First-principles data

Bi2AlS4Cl [C2/m] by HSE06 => calculated energy band gap 2.5 eV
Rb5AsS4F2 [Amm2] by r2SCAN+rVV10 => calculated energy band gap 2.4 eV
Al2CO (aluminum monoxycarbide) [R-3m] by HSE06 => calculated energy band gap 1.8 eV
Nb5Rh4Au [P4/mmm] by r2SCAN => calculated energy band gap 0.0 eV
HgSnCl2 [R-3m] by r2SCAN+rVV10 => calculated energy band gap 1.7 eV
Ba4Cu2O7 [P21/c] by HSE06 => calculated energy band gap 2.2 eV
AgCu2ThCl8 [P-1] by HSE06 => calculated energy band gap 1.0 eV
CaLa4Ir [P21/m] by r2SCAN => calculated energy band gap 0.0 eV